First-principles data

DFT-LDA predicts that a (010) slab of La₅NiTe₂ (Pbam) (t_film = 6.3 Å) has a density of states within about 0.2 eV of the Fermi level of 1.301 states/eV per atom.

r2SCAN meta-GGA gives a (100) slab of SrHfIr₂Al (I4̄m2) (t_film = 17.0 Å) (remark: doubtful) a density of states within about 0.2 eV of the Fermi level of 0.484 states/eV per atom.

HSE06 hybrid DFT predicts that a (112̄0) slab of HfZrBiSb (P3̄m1) (t_film = 4.1 Å) has a density of states within about 0.2 eV of the Fermi level of 0.450 states/eV per atom.

HSE06 hybrid DFT gives the (100) surface of Hf2CoSn (P21/m) (16.3 Å film) a density of states within about 0.2 eV of the Fermi level of 0.505 states/eV per atom.

HSE06 hybrid DFT predicts that Co (P6/mmm) (remark: doubtful: the cells may be in different spin or electronic states, so their differences needn't come from the stated change) has a density of states within about 0.2 eV of the Fermi level of 0.661 states/eV per atom and a spin polarisation near the Fermi level of -70.59 %.

r2SCAN meta-GGA predicts that PdCu2Sn2 (P-6m2) has a density of states within about 0.2 eV of the Fermi level of 0.262 states/eV per atom.

r2SCAN meta-GGA gives a (010) film of TaRu (about 10 Å thick, with Ni for the outermost Ru) a density of states within about 0.2 eV of the Fermi level of 1.146 states/eV per atom.

HSE06 hybrid DFT gives a (110) slab of Zr₃Te (P4/mmm) (t_film = 7.8 Å) a density of states within about 0.2 eV of the Fermi level of 0.849 states/eV per atom.

DFT (PBEsol) predicts that a (100) slab of LaPt₂Ge (Pnma) (t_film = 11.4 Å) has a density of states within about 0.2 eV of the Fermi level of 0.570 states/eV per atom.

HLE17 predicts that a (110)-oriented slab of PdNiCu₄ (≈9 Å thick, Cu → Au substitution at the outermost Cu sites) has a density of states within about 0.2 eV of the Fermi level of 0.381 states/eV per atom.

HSEsol gives a (100)-oriented slab of CaPd₄In₂ (approximately 12 Å thick, indexed in the unit cell of the ordered structure) a density of states within about 0.2 eV of the Fermi level of 0.329 states/eV per atom.

DFT (PBEsol) gives a (001) slab of Pd₄Ag (Immm) (t_film = 20.8 Å) a density of states within about 0.2 eV of the Fermi level of 1.742 states/eV per atom.

r2SCAN meta-GGA gives the (11-20) surface of LaAu2ZnAl2 (P-3m1) (8.8 Å film) (remark: doubtful) a density of states within about 0.2 eV of the Fermi level of 0.528 states/eV per atom.

PBEsol+SOC gives a (110) slab of Mn₂FeAs (F4̄3m) (t_film = 4.0 Å) a density of states within about 0.2 eV of the Fermi level of 0.911 states/eV per atom, a largest spin moment on one atom of 3.679 μB and a largest orbital moment on one atom, in size of 0.037 μB.

optB88-vdW predicts that the (11-20) surface of Rh2Zn4GeSi (P-6m2) (8.1 Å film) (remark: doubtful: the cells may differ in a second way, such as a distortion that only some of them made, so their differences needn't come from the stated change) has a density of states within about 0.2 eV of the Fermi level of 0.278 states/eV per atom.

r2SCAN meta-GGA gives a (112̄0) slab of SrPtAs (P6̄m2) (t_film = 4.3 Å) (remark: doubtful) a density of states within about 0.2 eV of the Fermi level of 0.735 states/eV per atom.